Ag(100) [Fm-3m]/CaS(100) [Fm-3m], fit 2 by r2SCAN+rVV10 with HSE06 band edges (remark: this method failed a lab check: a barrier's change between two metals on one substrate) -> φ_Bn 0.993 eV, φ_Bp 2.40 eV
CuMnAs(100) [P4/nmm]/Ba2Bi2O5(100) [P2_1/c] by r2SCAN+rVV10 with HSE06 band edges (remark: this method failed a lab check: a barrier's change between two metals on one substrate) -> φ_Bn 0.581 eV, φ_Bp 2.15 eV
Ru(0001) on top of fluorite-structured ThO2(110) by r2SCAN+rVV10 with HSE06 band edges -> φ_Bn 3.18 eV
VSi2/Si(111) interface by r2SCAN with HSE06 band edges -> φ_Bn 0.552 eV, φ_Bp 0.567 eV [experiment: VSi2 on Si: Schottky barrier for electrons = 0.64 eV (n-type Si)]
Ir(111) on top of antifluorite-structured Na2O(111) by r2SCAN+rVV10 with HSE06 band edges -> φ_Bn 2.59 eV
P63/mmc Ti(0001) on C2/c Lu2SiO5(11-1), fit 2 by r2SCAN+rVV10 with HSE06 band edges (remark: this method failed a lab check: a barrier's change between two metals on one substrate) -> φ_Bn 1.14 eV, φ_Bp 5.37 eV
Pt(111) [Fm-3m]/InGaAs2(100) [P-4m2] [zincblende (110)] by r2SCAN+rVV10 with HSE06 band edges (remark: this method failed a lab check: a barrier's change between two metals on one substrate) -> φ_Bn -0.261 eV, φ_Bp 0.820 eV
TiN(100) [Fm-3m]/Ca2PI(10-14) [R-3m] by r2SCAN+rVV10 with HSE06 band edges (remark: this method failed a lab check: a barrier's change between two metals on one substrate) -> φ_Bn 0.836 eV, φ_Bp 1.49 eV
Fm-3m Pt(100) on I41/amd ScVO4(101) by r2SCAN+rVV10 with HSE06 band edges (remark: this method failed a lab check: a barrier's change between two metals on one substrate) -> φ_Bn 1.08 eV, φ_Bp 3.06 eV
C2/m Ni3Sn4(20-1) on Fddd Ag2SeO4(111) by r2SCAN+rVV10 with HSE06 band edges (remark: this method failed a lab check: a barrier's change between two metals on one substrate) -> φ_Bn 0.164 eV, φ_Bp 1.87 eV
Lu on GaP(001) by r2SCAN with HSE06 band edges (remark: this method failed a lab check: a barrier's change between two contacts on one III–V crystal; this method failed a lab check: a barrier's change between two nitrides or other such compounds on Si or Ge) -> φ_Bn 0.783 eV, φ_Bp 1.45 eV
SrTl(100) [Pm-3m]/ZrO2(100) [P4_2/nmc], fit 2 by r2SCAN+rVV10 with HSE06 band edges (remark: this method failed a lab check: a barrier's change between two metals on one substrate) -> φ_Bn 0.881 eV, φ_Bp 4.81 eV